Relaxed structures from a DFT study of Fe on Zn's site at the Se core of the 30° Shockley partial in ZnSe (F-43m)

They can include metastable forms and reference structures, such as a clean host or a free molecule. Learned potentials proposed many of the starting structures, and made any amorphous part.

The defect in the perfect supercell (FeSe288Zn287, charge +1, net moment 5 μB), relaxed in r2SCAN:
576
Lattice="20.8208 -19.63 0 20.8208 19.63 0 0 0 16.0279" pbc="T T T"
Se 20.821 -17.175 -0.001
Zn 23.136 -16.358 0
Se 16.195 -13.905 -0.001
Se 23.135 -13.904 -0.001
Zn 18.508 -13.085 0
Zn 25.447 -13.088 0
Se 11.568 -10.634 -0.001
Se 18.508 -10.632 -0.001
Se 25.45 -10.632 -0.001
Zn 13.881 -9.815 0
Zn 20.82 -9.814 -0.001
Zn 27.758 -9.82 0.005
Se 13.881 -7.362 0
Se 20.822 -7.36 -0.001
Zn 9.255 -6.544 0
Zn 16.194 -6.543 0
Zn 23.132 -6.541 0
Zn 30.06 -6.526 0.035
Se 9.254 -4.091 0
Se 16.194 -4.089 0
Se 23.133 -4.089 0
Se 37.016 -4.085 0.006
Zn 4.63 -3.272 0
Zn 11.568 -3.274 0
Zn 18.506 -3.271 0
Zn 25.44 -3.267 0.002
Zn 32.367 -3.262 0.036
Se 4.627 -0.818 -0.001
Se 11.567 -0.819 -0.001
Se 18.506 -0.817 0
Se 25.446 -0.816 0
Se 39.328 -0.816 0
Zn 0.005 0.004 0
Zn 6.941 -0.002 -0.001
Zn 13.88 -0.003 0
Zn 20.819 0 0
Zn 27.754 0.006 0.002
Zn 34.706 0.006 0.006
Se 6.94 2.454 -0.001
Se 13.88 2.454 0
Se 20.82 2.454 0
Se 27.761 2.455 0
Se 34.702 2.452 -0.001
Zn 9.253 3.266 0
Zn 16.194 3.267 0
Zn 23.134 3.272 0
Zn 30.073 3.273 0
Zn 37.017 3.275 0
Se 9.252 5.725 0
Se 16.195 5.727 0.001
Se 23.135 5.726 0
Se 30.076 5.724 -0.001
Zn 11.565 6.526 0.001
Zn 18.512 6.537 0
Zn 25.449 6.544 0
Zn 32.389 6.545 0
Se 11.563 8.995 0.006
Se 18.511 8.995 0.001
Se 25.448 8.997 0
Zn 20.829 9.813 0
Zn 27.763 9.814 0
Se 20.82 12.268 0.001
Se 27.761 12.268 0
Zn 23.139 13.088 0
Se 23.134 15.54 0
Zn 18.524 16.367 0.001
Zn 19.667 -16.355 2.004
Se 19.665 -13.903 2.003
Se 26.603 -13.906 2.003
Zn 15.038 -13.085 2.003
Zn 21.978 -13.086 2.003
Se 15.038 -10.633 2.003
Se 21.979 -10.632 2.002
Se 28.915 -10.637 2.006
Zn 10.412 -9.815 2.003
Zn 17.351 -9.814 2.003
Zn 24.289 -9.815 2.004
Se 10.41 -7.362 2.003
Se 17.352 -7.361 2.003
Se 24.296 -7.361 2.001
Se 31.23 -7.368 2.007
Zn 12.724 -6.544 2.003
Zn 19.663 -6.542 2.003
Zn 26.604 -6.541 2.005
Zn 33.521 -6.526 2.034
Se 5.784 -4.091 2.003
Se 12.724 -4.09 2.003
Se 19.663 -4.088 2.003
Se 26.604 -4.09 2.002
Se 33.551 -4.085 2.007
Zn 8.098 -3.274 2.003
Zn 15.037 -3.273 2.003
Zn 21.974 -3.27 2.004
Zn 28.907 -3.264 2.013
Zn 35.868 -3.257 2.015
Se 1.157 -0.818 2.003
Se 8.097 -0.819 2.003
Se 15.037 -0.818 2.003
Se 21.977 -0.817 2.004
Se 28.918 -0.817 2.002
Se 35.861 -0.813 2.006
Zn 3.473 0 2.003
Zn 10.41 -0.004 2.003
Zn 17.349 -0.001 2.004
Zn 24.287 0.003 2.005
Zn 31.229 0.001 2.006
Zn 38.178 0.008 2.006
Se 31.234 2.45 2.001
Se 3.47 2.453 2.003
Se 10.41 2.453 2.003
Se 17.35 2.456 2.004
Se 24.291 2.455 2.004
Se 38.173 2.457 2.003
Zn 5.783 3.268 2.003
Zn 12.723 3.265 2.003
Zn 19.664 3.27 2.004
Zn 26.603 3.274 2.004
Zn 33.546 3.275 2.004
Se 12.723 5.726 2.004
Se 19.665 5.726 2.004
Se 26.605 5.726 2.004
Se 33.546 5.725 2.002
Zn 8.093 6.535 2.006
Zn 15.035 6.539 2.001
Zn 21.98 6.542 2.004
Zn 28.919 6.544 2.003
Se 15.035 9.007 2.001
Se 21.978 8.997 2.005
Se 28.919 8.996 2.003
Zn 10.401 9.802 2.015
Zn 17.357 9.811 2.001
Zn 24.294 9.815 2.004
Se 17.341 12.269 2.001
Se 24.29 12.268 2.004
Zn 19.668 13.09 2.001
Zn 26.606 13.086 2.003
Se 19.664 15.541 2.004
Zn 21.983 16.36 2.003
Se 20.822 -17.175 4.007
Zn 23.136 -16.358 4.007
Se 16.195 -13.903 4.006
Se 23.134 -13.904 4.007
Zn 18.509 -13.084 4.007
Zn 25.446 -13.089 4.007
Se 11.568 -10.633 4.006
Se 18.509 -10.632 4.006
Se 25.446 -10.634 4.007
Zn 13.882 -9.814 4.006
Zn 20.821 -9.814 4.006
Zn 27.755 -9.819 4.01
Se 13.882 -7.361 4.007
Se 20.824 -7.36 4.006
Se 27.761 -7.363 4.006
Zn 9.254 -6.545 4.007
Zn 16.195 -6.543 4.007
Zn 23.134 -6.542 4.006
Zn 30.065 -6.54 4.016
Se 9.253 -4.091 4.006
Se 16.194 -4.089 4.007
Se 23.135 -4.089 4.006
Se 30.075 -4.09 4.007
Se 37.018 -4.086 4.009
Zn 4.629 -3.273 4.006
Zn 11.567 -3.274 4.006
Zn 18.506 -3.271 4.007
Zn 25.443 -3.269 4.008
Zn 32.382 -3.263 4.017
Se 4.627 -0.819 4.006
Se 11.567 -0.819 4.006
Se 18.506 -0.816 4.007
Se 25.448 -0.818 4.006
Se 32.391 -0.817 4.006
Se 39.331 -0.815 4.007
Zn 0.005 0.004 4.007
Zn 6.941 -0.003 4.006
Zn 13.88 -0.003 4.006
Zn 20.819 0.001 4.008
Zn 27.758 0.004 4.008
Zn 34.703 0.009 4.01
Se 6.939 2.452 4.006
Se 13.88 2.454 4.006
Se 20.82 2.455 4.008
Se 27.762 2.454 4.006
Se 34.703 2.457 4.007
Zn 9.252 3.265 4.007
Zn 16.192 3.272 4.006
Zn 23.134 3.272 4.008
Zn 30.075 3.272 4.006
Zn 37.017 3.277 4.007
Se 9.252 5.722 4.007
Se 16.191 5.731 4.005
Se 23.134 5.726 4.008
Se 30.076 5.723 4.006
Zn 11.563 6.534 4.009
Zn 18.508 6.542 4.006
Zn 25.449 6.544 4.007
Zn 32.389 6.545 4.006
Se 11.565 8.993 4.009
Se 18.505 8.999 4.006
Se 25.448 8.997 4.008
Zn 13.874 9.81 4.01
Zn 20.823 9.815 4.006
Zn 27.763 9.814 4.007
Se 13.882 12.268 4.002
Se 20.815 12.269 4.005
Se 27.76 12.267 4.007
Zn 16.197 13.095 4.01
Zn 23.134 13.087 4.006
Se 23.134 15.54 4.006
Zn 18.515 16.365 4.009
Zn 19.667 -16.355 6.01
Se 19.665 -13.903 6.01
Se 26.603 -13.907 6.01
Zn 15.039 -13.084 6.01
Zn 21.977 -13.086 6.01
Se 15.039 -10.632 6.01
Se 21.977 -10.632 6.01
Se 28.915 -10.636 6.01
Zn 10.412 -9.815 6.01
Zn 17.352 -9.813 6.01
Zn 24.287 -9.816 6.01
Se 10.411 -7.362 6.01
Se 17.353 -7.36 6.01
Se 24.292 -7.362 6.01
Se 31.233 -7.364 6.01
Zn 12.724 -6.544 6.01
Zn 19.665 -6.542 6.01
Zn 26.599 -6.542 6.01
Zn 33.539 -6.539 6.011
Se 5.783 -4.091 6.01
Se 12.724 -4.09 6.01
Se 19.665 -4.089 6.01
Se 26.605 -4.09 6.01
Se 33.548 -4.089 6.011
Zn 8.098 -3.274 6.01
Zn 15.037 -3.272 6.01
Zn 21.976 -3.271 6.01
Zn 28.912 -3.267 6.01
Zn 35.861 -3.262 6.01
Se 1.158 -0.817 6.01
Se 8.096 -0.82 6.01
Se 15.037 -0.817 6.01
Se 21.978 -0.818 6.01
Se 28.919 -0.817 6.01
Se 35.861 -0.814 6.01
Zn 3.473 0 6.01
Zn 10.41 -0.005 6.01
Zn 17.349 0.001 6.01
Zn 24.289 0.001 6.01
Zn 31.229 0.005 6.01
Zn 38.176 0.007 6.01
Se 3.47 2.453 6.01
Se 10.41 2.451 6.01
Se 17.348 2.458 6.01
Se 24.292 2.454 6.01
Se 31.233 2.454 6.01
Se 38.173 2.457 6.01
Zn 5.783 3.268 6.01
Zn 12.722 3.265 6.01
Zn 19.663 3.272 6.01
Zn 26.604 3.273 6.01
Zn 33.546 3.277 6.01
Se 12.723 5.723 6.01
Se 19.662 5.728 6.01
Se 26.605 5.725 6.01
Se 33.546 5.727 6.01
Zn 8.093 6.537 6.01
Zn 15.034 6.54 6.01
Zn 21.978 6.543 6.01
Zn 28.92 6.542 6.01
Se 15.035 9 6.01
Se 21.975 8.998 6.01
Se 28.919 8.995 6.01
Zn 10.403 9.809 6.01
Zn 17.352 9.815 6.01
Zn 24.292 9.815 6.01
Se 17.348 12.27 6.01
Se 24.286 12.269 6.01
Zn 19.667 13.09 6.01
Zn 26.604 13.085 6.01
Se 19.666 15.542 6.01
Zn 21.983 16.361 6.01
Se 20.822 -17.175 8.013
Zn 23.136 -16.358 8.013
Se 16.195 -13.903 8.014
Se 23.134 -13.904 8.014
Zn 18.509 -13.084 8.014
Zn 25.445 -13.089 8.013
Se 11.568 -10.633 8.014
Se 18.509 -10.632 8.014
Se 25.446 -10.634 8.013
Zn 13.882 -9.814 8.014
Zn 20.82 -9.814 8.014
Zn 27.755 -9.819 8.01
Se 13.882 -7.361 8.014
Se 20.824 -7.36 8.014
Se 27.761 -7.363 8.014
Zn 9.254 -6.545 8.013
Zn 16.194 -6.543 8.013
Zn 23.134 -6.542 8.014
Zn 30.065 -6.54 8.004
Se 9.253 -4.091 8.014
Se 16.194 -4.089 8.013
Se 23.135 -4.089 8.014
Se 30.075 -4.09 8.013
Se 37.018 -4.086 8.011
Zn 4.629 -3.273 8.014
Zn 11.567 -3.274 8.014
Zn 18.506 -3.271 8.013
Zn 25.444 -3.269 8.012
Zn 32.382 -3.263 8.005
Se 4.627 -0.819 8.014
Se 11.567 -0.819 8.014
Se 18.506 -0.816 8.013
Se 25.448 -0.818 8.014
Se 32.391 -0.817 8.014
Se 39.33 -0.815 8.013
Zn 0.005 0.004 8.013
Zn 6.941 -0.003 8.014
Zn 13.88 -0.003 8.014
Zn 20.819 0 8.013
Zn 27.758 0.004 8.012
Zn 34.703 0.009 8.01
Se 6.939 2.452 8.014
Se 13.88 2.454 8.014
Se 20.82 2.455 8.012
Se 27.762 2.454 8.014
Se 34.703 2.457 8.013
Zn 9.252 3.265 8.013
Zn 16.192 3.272 8.014
Zn 23.134 3.272 8.013
Zn 30.075 3.272 8.015
Zn 37.017 3.277 8.013
Se 9.252 5.722 8.013
Se 16.191 5.731 8.015
Se 23.134 5.726 8.013
Se 30.076 5.723 8.014
Zn 11.563 6.534 8.011
Zn 18.508 6.542 8.014
Zn 25.449 6.544 8.013
Zn 32.389 6.545 8.014
Se 11.565 8.993 8.011
Se 18.504 8.999 8.014
Se 25.448 8.997 8.013
Zn 13.874 9.81 8.01
Zn 20.823 9.815 8.014
Zn 27.763 9.814 8.013
Se 13.882 12.268 8.018
Se 20.814 12.269 8.015
Se 27.76 12.267 8.013
Zn 16.197 13.094 8.011
Zn 23.134 13.087 8.014
Se 23.134 15.54 8.014
Zn 18.515 16.365 8.011
Zn 19.667 -16.355 10.017
Se 19.665 -13.903 10.017
Se 26.603 -13.906 10.017
Zn 15.038 -13.085 10.017
Zn 21.978 -13.086 10.017
Se 15.038 -10.633 10.017
Se 21.979 -10.632 10.018
Se 28.915 -10.637 10.015
Zn 10.412 -9.815 10.017
Zn 17.351 -9.814 10.017
Zn 24.289 -9.815 10.016
Se 10.411 -7.362 10.017
Se 17.352 -7.361 10.017
Se 24.296 -7.361 10.02
Se 31.23 -7.368 10.014
Zn 12.724 -6.544 10.017
Zn 19.663 -6.542 10.017
Zn 26.603 -6.541 10.015
Zn 33.522 -6.526 9.988
Se 5.784 -4.091 10.017
Se 12.724 -4.09 10.017
Se 19.663 -4.088 10.017
Se 26.604 -4.09 10.018
Se 33.551 -4.086 10.014
Zn 8.098 -3.274 10.017
Zn 15.037 -3.273 10.017
Zn 21.974 -3.27 10.016
Zn 28.908 -3.264 10.008
Zn 35.867 -3.257 10.005
Se 1.157 -0.818 10.017
Se 8.097 -0.819 10.017
Se 15.037 -0.818 10.017
Se 21.977 -0.817 10.016
Se 28.918 -0.817 10.018
Se 35.861 -0.813 10.015
Zn 3.473 0 10.017
Zn 10.41 -0.004 10.017
Zn 17.349 -0.001 10.016
Zn 24.287 0.002 10.016
Zn 31.229 0 10.015
Zn 38.178 0.008 10.014
Se 31.234 2.449 10.02
Se 3.47 2.453 10.017
Se 10.41 2.453 10.017
Se 17.35 2.456 10.016
Se 24.291 2.455 10.016
Se 38.173 2.457 10.017
Zn 5.783 3.268 10.017
Zn 12.723 3.265 10.017
Zn 19.664 3.27 10.016
Zn 26.603 3.274 10.016
Zn 33.546 3.275 10.017
Se 12.723 5.726 10.016
Se 19.665 5.726 10.016
Se 26.605 5.726 10.017
Se 33.546 5.725 10.018
Zn 8.093 6.535 10.014
Zn 15.035 6.539 10.019
Zn 21.98 6.542 10.016
Zn 28.919 6.543 10.017
Se 15.035 9.007 10.019
Se 21.978 8.997 10.016
Se 28.919 8.996 10.017
Zn 10.401 9.803 10.005
Zn 17.357 9.811 10.019
Zn 24.294 9.815 10.016
Se 17.34 12.269 10.02
Se 24.29 12.268 10.016
Zn 19.667 13.09 10.019
Zn 26.606 13.086 10.017
Se 19.664 15.541 10.016
Zn 21.983 16.36 10.017
Se 20.821 -17.175 12.021
Zn 23.136 -16.358 12.021
Se 16.195 -13.905 12.021
Se 23.135 -13.904 12.021
Zn 18.508 -13.085 12.021
Zn 25.447 -13.088 12.02
Se 11.568 -10.634 12.021
Se 18.508 -10.633 12.021
Se 25.45 -10.632 12.021
Zn 13.881 -9.815 12.021
Zn 20.82 -9.814 12.021
Zn 27.758 -9.82 12.015
Se 13.881 -7.362 12.021
Se 20.822 -7.36 12.021
Se 27.769 -7.362 12.027
Zn 9.255 -6.544 12.02
Zn 16.194 -6.543 12.021
Zn 23.132 -6.541 12.02
Zn 30.06 -6.526 11.987
Se 9.254 -4.091 12.021
Se 16.194 -4.089 12.02
Se 23.133 -4.089 12.02
Se 30.07 -4.085 12.023
Se 37.016 -4.085 12.014
Zn 4.63 -3.272 12.021
Zn 11.568 -3.274 12.021
Zn 18.506 -3.271 12.02
Zn 25.44 -3.267 12.019
Zn 32.369 -3.264 11.989
Se 4.627 -0.818 12.021
Se 11.567 -0.819 12.021
Se 18.506 -0.817 12.02
Se 25.446 -0.816 12.02
Se 32.392 -0.825 12.027
Se 39.328 -0.816 12.02
Zn 0.005 0.003 12.02
Zn 6.941 -0.002 12.021
Zn 13.88 -0.004 12.02
Zn 20.819 0 12.02
Zn 27.754 0.006 12.019
Zn 34.705 0.006 12.015
Se 6.94 2.454 12.021
Se 13.88 2.454 12.02
Se 20.82 2.454 12.02
Se 27.761 2.455 12.02
Se 34.702 2.452 12.021
Zn 9.253 3.266 12.02
Zn 16.194 3.267 12.02
Zn 23.134 3.272 12.02
Zn 30.073 3.273 12.02
Zn 37.017 3.275 12.02
Se 9.252 5.725 12.02
Se 16.195 5.727 12.019
Se 23.135 5.726 12.02
Se 30.076 5.724 12.021
Zn 11.565 6.526 12.019
Zn 18.512 6.537 12.02
Zn 25.449 6.544 12.02
Zn 32.389 6.545 12.021
Se 11.563 8.995 12.014
Se 18.511 8.995 12.019
Se 25.448 8.997 12.02
Zn 13.877 9.772 12.026
Zn 20.829 9.813 12.02
Zn 27.763 9.814 12.02
Se 13.863 12.281 12.049
Se 20.82 12.268 12.02
Se 27.761 12.268 12.02
Zn 16.229 13.103 12.027
Zn 23.139 13.087 12.02
Se 23.134 15.54 12.02
Zn 18.523 16.366 12.019
Zn 19.665 -16.358 14.024
Se 19.664 -13.905 14.024
Se 26.607 -13.901 14.024
Zn 15.038 -13.085 14.024
Zn 21.977 -13.087 14.024
Se 15.038 -10.633 14.024
Se 21.979 -10.633 14.024
Se 28.922 -10.624 14.024
Zn 10.412 -9.815 14.024
Zn 17.351 -9.814 14.024
Zn 24.289 -9.815 14.024
Se 10.411 -7.362 14.024
Se 17.352 -7.361 14.024
Se 24.294 -7.361 14.024
Se 31.266 -7.349 14.024
Zn 12.724 -6.544 14.024
Zn 19.663 -6.542 14.024
Zn 26.598 -6.537 14.024
Fe 33.545 -6.543 14.024
Se 5.784 -4.091 14.024
Se 12.724 -4.09 14.024
Se 19.663 -4.089 14.024
Se 26.6 -4.087 14.024
Se 33.546 -4.127 14.025
Zn 8.098 -3.273 14.024
Zn 15.037 -3.273 14.024
Zn 21.974 -3.27 14.024
Zn 28.9 -3.259 14.023
Zn 35.903 -3.261 14.024
Se 1.158 -0.817 14.024
Se 8.097 -0.819 14.024
Se 15.037 -0.818 14.024
Se 21.976 -0.817 14.024
Se 28.915 -0.814 14.024
Se 35.852 -0.823 14.024
Zn 3.474 0.001 14.024
Zn 10.411 -0.004 14.024
Zn 17.35 -0.001 14.024
Zn 24.287 0.003 14.024
Zn 31.224 0.004 14.024
Zn 38.177 0.002 14.024
Se 3.472 2.456 14.024
Se 10.41 2.453 14.024
Se 17.35 2.455 14.024
Se 24.29 2.455 14.024
Se 31.232 2.451 14.024
Se 38.169 2.451 14.024
Zn 5.785 3.272 14.024
Zn 12.723 3.263 14.024
Zn 19.665 3.269 14.024
Zn 26.602 3.274 14.024
Zn 33.545 3.275 14.024
Se 12.724 5.725 14.024
Se 19.665 5.725 14.024
Se 26.605 5.726 14.024
Se 33.545 5.724 14.024
Zn 8.098 6.539 14.024
Zn 15.039 6.527 14.024
Zn 21.981 6.541 14.024
Zn 28.919 6.544 14.024
Se 15.045 8.996 14.024
Se 21.979 8.996 14.024
Se 28.919 8.996 14.024
Zn 10.416 9.775 14.024
Zn 17.368 9.804 14.024
Zn 24.295 9.815 14.024
Se 17.355 12.263 14.024
Se 24.29 12.268 14.024
Zn 19.68 13.091 14.024
Zn 26.607 13.086 14.024
Se 19.665 15.541 14.024
Zn 21.986 16.362 14.024
Se 27.769 -7.362 16.021
Se 30.069 -4.085 16.025
Se 32.392 -0.824 16.021
Zn 13.877 9.774 16.022
Se 13.863 12.282 15.999
Zn 16.231 13.103 16.022
